| Compound | System | Theory | Result |
|---|---|---|---|
| tellurobismuthite (bismuth(III) telluride) | Bi-site Be | r²SCAN+rVV10 | net atomic charge of Be from Bader analysis, defect charge state -1 1.55 e |
| C-type scandium(III) oxide | Sc-site Be, at the 24d position, 6 × O at ⟨d⟩ = 2.12 Å | DFT-r2SCAN | net atomic charge of Be from Bader analysis, defect charge state +3 1.76 e; net atomic charge of Be from Bader analysis, defect charge state +2 1.76 e; net atomic charge of Be from Bader analysis, defect charge state +1 1.77 e; net atomic charge of Be from Bader analysis, defect charge state -1 1.76 e |